V3SiN (Cmcm, No. 63), neutral point defect Vac_N by DFT-PBEsol => change in total supercell magnetisation on introducing a vacancy 0.00 Bohr magnetons
La5N4 (Immm, No. 71), neutral point defect V_N by DFT-r2SCAN => change in total supercell magnetisation on introducing a vacancy 0.00 Bohr magnetons
MgRuO4 (I41md, No. 109), neutral point defect V_O by DFT-r2SCAN => change in total supercell magnetisation on introducing a vacancy 1.98 Bohr magnetons
cubic silver phosphate, neutral point defect V_O by DFT-HSE06 => change in total supercell magnetisation on introducing a vacancy 0.00 Bohr magnetons
MnSnSb2O8 (Cmmm, No. 65), neutral point defect V_O by DFT-r2SCAN => change in total supercell magnetisation on introducing a vacancy 0.26 Bohr magnetons
chalcopyrite cadmium silicon arsenide (I-42d, No. 122), neutral point defect V_Cd by DFT-r2SCAN (remark: unsure) => change in total supercell magnetisation on introducing a vacancy 0.00 Bohr magnetons
MgCdSe2 (Pna21, No. 33), neutral point defect V_Se by r²SCAN+rVV10 => change in total supercell magnetisation on introducing a vacancy 0.00 Bohr magnetons
TaWTe4 (Pmn21), neutral W vacancy by r²SCAN+rVV10 => change in total supercell magnetisation on introducing a vacancy 0.00 Bohr magnetons
NaCaPt2Ge (Cc, No. 9), neutral point defect V_Ca by DFT-r2SCAN => change in total supercell magnetisation on introducing a vacancy 0.00 Bohr magnetons
rhombohedral perovskite lanthanum gallate, neutral point defect V_O by DFT-r2SCAN => change in total supercell magnetisation on introducing a vacancy 0.00 Bohr magnetons
O'3-NaNiO2 (C2/m), neutral Ni vacancy by r²SCAN+U => change in total supercell magnetisation on introducing a vacancy 0.00 Bohr magnetons
KCu2S3 (P21/c, No. 14), neutral point defect V_Cu by DFT-r2SCAN => change in total supercell magnetisation on introducing a vacancy 0.00 Bohr magnetons
Ag6SiO4(SeO4) (I41/amd, No. 141), neutral point defect V_Ag by DFT-r2SCAN => change in total supercell magnetisation on introducing a vacancy 0.00 Bohr magnetons
CuHg2BS4 (I-4, No. 82), neutral point defect V_Hg by DFT-r2SCAN => change in total supercell magnetisation on introducing a vacancy 0.01 Bohr magnetons
cubic calcium metasilicate perovskite, neutral point defect V_O by DFT-r2SCAN => change in total supercell magnetisation on introducing a vacancy 0.00 Bohr magnetons
TbWB4 (Pbam, No. 55), neutral point defect V_Tb by DFT-r2SCAN (remark: 4f moments left out) => change in total supercell magnetisation on introducing a vacancy 0.00 Bohr magnetons
KCuO2 (potassium cuprate(III)) (Cmcm, No. 63), neutral point defect V_O by DFT-r2SCAN => change in total supercell magnetisation on introducing a vacancy 0.00 Bohr magnetons
Mg7NiO8 (P4/mmm, No. 123), neutral point defect V_O by r²SCAN+U => change in total supercell magnetisation on introducing a vacancy 0.00 Bohr magnetons
InSe (indium monoselenide) (I4/mmm, No. 139), neutral point defect V_In by DFT-r2SCAN => change in total supercell magnetisation on introducing a vacancy 0.00 Bohr magnetons
olivine-type lithium zinc bromide, neutral point defect V_Zn by r²SCAN+rVV10 => change in total supercell magnetisation on introducing a vacancy 0.00 Bohr magnetons
Ba3Sr4O7 (R-3m, No. 166), neutral point defect V_O by DFT-r2SCAN => change in total supercell magnetisation on introducing a vacancy 0.00 Bohr magnetons
Bi2Sn3Se6 (R-3m), neutral Se vacancy by DFT-r2SCAN => change in total supercell magnetisation on introducing a vacancy 0.00 Bohr magnetons
MgCdZn2Te4 (I-42m), neutral Te vacancy by r²SCAN+rVV10 => change in total supercell magnetisation on introducing a vacancy 0.00 Bohr magnetons
Ag2HgSnTeS3 (Cm, No. 8), neutral point defect V_Ag by r²SCAN+rVV10 => change in total supercell magnetisation on introducing a vacancy 0.00 Bohr magnetons